Calculated properties

double perovskite La₂LiNbO₆, under biaxial strain of -0.5% in the (001) plane / HISS / computed band gap: 5.89 eV
Ba₃In₂P₄ [C2/c] / DFT (r2SCAN) / mean distance from P to its 2 nearest neighbours: 2.611 Å